Calculated properties

crystal & case & functional & remark & result \\
\hline
gaseous HfPh(OMe)2 & name: dimethoxo(phenyl)hafnium & ωB97M-V//ωB97X-D3(BJ) & not checked against measurements & IE_ad (rearranged cation structure) 5.61 eV \\
gaseous RuI3 & name: ruthenium triiodide & PBE0-D3(BJ)//ωB97X-D3(BJ) & not checked against measurements; a ground state's spin is unsure & adiabatic IE 8.34 eV \\